According to PBEsol, cubic Co1 Cu1 In1 Ti1 (F-43m, #216) has a mean atomic volume of 14.0 Å³/atom.
At the HSE06 level, tetragonal Cu1 Ga1 Hg2 S4 (I-42m, #121) shows a mean atomic volume of 22.3 Å³/atom.